DFT results

Ag2CoSnO4 in C2/m, spins alternating (010) planes by HSE03 → magnetization M 0.0 Bohr magnetons per atom